{"formula": "rock-salt HfN", "sg": "Fm-3m", "case": "species: O2", "xc": "r2SCAN", "energy released on O2 uptake [eV per molecule]": 9.43, "first-step O2 uptake by mass [%]": 1.8}
{"formula": "Cu3Au-type SnPd3", "case": "species: O2", "xc": "r2SCAN", "energy released on O2 uptake [eV per molecule]": 3.79, "first-step O2 uptake by mass [%]": 2.9}
{"formula": "tetragonal Fe5SiB2", "sg": "I4/mcm", "case": "species: O2", "xc": "r2SCAN", "energy released on O2 uptake [eV per molecule]": 8.57, "first-step O2 uptake by mass [%]": 4.9}
{"formula": "A15 Mo3Si", "sg": "Pm-3n", "case": "species: O2", "xc": "r2SCAN", "energy released on O2 uptake [eV per molecule]": 7.75, "first-step O2 uptake by mass [%]": 10.1}